Calculated properties

1. In-Ga-O in the amorphous phase (In:Ga at. ratio 3:1), O atom (bonded to 4 In at 2.12 to 2.24 Å), quenched structure 6, no defects: r²SCAN with semicore states (remark: such values missed their lab check; a learned potential made the glass; the sign means little, as η is near 1) ¹⁷O quadrupole coupling constant (C_Q) -1.40 MHz